Calculated properties

- β-trilithium tantalate [C2/c, no. 15], inner-shell 4f electrons of Ta atoms, reference: tantalum, in space group 229: DFT (r2SCAN) core-level-to-VBM binding energy difference 23.14 eV, core-level ΔEb 1.54 eV, ΔBE (initial-state contribution) -0.65 eV, screening correction to the initial-state core-level shift 2.19 eV
- Ag1 Ba1 La1 Te3 [Cmcm, no. 63], at 300 K: r2SCAN+rVV10 κL ∥ a (within one 100 nm grain) 1.4 W m⁻¹ K⁻¹, b-axis lattice thermal conductivity of a single 100 nm grain 0.47 W m⁻¹ K⁻¹, κL ∥ c (within one 100 nm grain) 0.78 W m⁻¹ K⁻¹
- SmOCl [P4/nmm], holes: r2SCAN+SOC 300 K Seebeck coefficient when doped to 1e+18 carriers per cubic centimeter 688 μV/K, 300 K Seebeck coefficient when doped to 1e+19 carriers per cubic centimeter 492 μV/K, 300 K Seebeck coefficient when doped to 1e+20 carriers per cubic centimeter 310 μV/K, 300 K Seebeck coefficient when doped to 1e+21 carriers per cubic centimeter 163 μV/K
- Br6 Gd1 Na3 [P21/c, no. 14]: r2SCAN+rVV10 root-mean-square displacement of Na along one axis at 298 K 0.209 Å, root-mean-square displacement of Gd along one axis at 298 K 0.134 Å, root-mean-square displacement of Br along one axis at 298 K 0.174 Å